Task: estimate the MACE-MPA-0 (machine-learned potential) result for Pd<sub>2</sub>NiIn intermetallic (P4/mmm).
Answer: formation energy -0.30 eV atom⁻¹

Task: estimate the HSE06+D3(BJ) result for C<sub>11</sub>H<sub>17</sub>NO<sub>3</sub> (P1) (ε = +1.5% along [001], all other strain components zero) (remark: doubtful).
Answer: harmonic mean of the directional hole effective masses 6.230 m_0

Task: estimate the PET-OMat-S (machine-learned potential) result for YNi<sub>3</sub>Al<sub>2</sub> intermetallic (Cmmm) (remark: without LO-TO splitting).
Answer: ω<sub>max</sub>(Γ) 448 cm⁻¹

Q: What does PBEsol+SOC give for Al2 Cr1 Ge1 (I4/mmm)?
A: The density of states N(E) averaged over approximately E<sub>F</sub> ± 0.4 eV is 0.571 states/eV per atom, the largest local spin magnetic moment μ<sub>spin</sub> is 2.055 μB and the maximum absolute m<sub>orb</sub> over all atomic sites is 0.017 μB.